Compound, Functional, Energy at the step's foot relative to the terrace [eV]
a single Pd adatom at an A step (with a square microfacet) of Ir(111), RPBE, -0.776